Calculated properties

| crystal | symmetry | system | functional | remark | result |
|---|---|---|---|---|---|
| La₂Sc₂BiSb | I4mm, no. 107 | - | PET-OMat-S (machine-learned potential) | - | V/N 29.6 Å3/atom |
| SrCuO₄(001) surface | P1̄, no. 2 | 6.1 Å thick | PBEsol+DMFT | - | largest screened d-shell local moment in the paramagnetic phase 0.019 Bohr magnetons; largest instantaneous d-shell magnetic moment 0.817 Bohr magnetons; quasiparticle mass renormalization 1.009 |
| MgVO₃(110) surface | Cmcm, no. 63 | 14.0 Å thick | HSE06 | - | mean NN distance 1.787 Å; slab thickness d between the centres of the outermost atoms 12.64 Å; closest atom–atom distance 1.631 Å |
| VCr(001) surface | Imma, no. 74 | 8.3 Å thick | MACE-MPA-0 (machine-learned potential) | - | surface energy 2.68 J/m^2 |
| B₆As₅Sb | Pm, no. 6 | neutral vacant arsenic site (site 1 of 5), calculated in a cell of 48 atoms | GGA-PBEsol | - | net magnetic moment of the simulation cell (spin only) 1 Bohr magnetons; maximum local spin moment 0.235 Bohr magnetons |
| Ba₂Sr₂Ge₂AsSe₇ | P1, no. 1 | middle dopant pair | HSE06 | doubtful: the reference from which the result counts may be unsound | E_int of the pair (< 0 for attraction) -0.595 eV |
| Mo₂Si | I4/mcm, no. 140 | substitutional tantalum on the molybdenum site, substitution level 1/16 | BEEF-vdW | - | substitution energy E_sub -0.40 eV |
| InAl₂As₃(100) surface | Pmn2₁, no. 31 | 8.2 Å thick | HSE06 | - | calculated band gap 1.86 eV |
| Y₂AgSe(001) surface | Cmcm, no. 63 | 6.2 Å thick | HISS | - | density of states within about 0.2 eV of the Fermi energy 0.610 states/eV per atom |
| SrZnRhSn₂ | P4/nmm, no. 129 | - | r²SCAN | - | formation energy from the elements -0.56 eV atom⁻¹ |
| VGa₃ | I4/mmm, no. 139 | - | PET-OMat-S (machine-learned potential) | - | lowest ω_opt(Γ) (< 0 if imaginary) 122.8 1/cm |
| BaSrGe₄Sb₄ | P2/m, no. 10 | - | vdW-DF-cx | - | formation energy from the elements -0.37 eV atom⁻¹ |